According to HSE06, HgAs2 [P6_3/mmc] (remark: doubtful: it includes the strain energy of another functional's geometry) has a formation energy per atom of 0.05 eV atom⁻¹.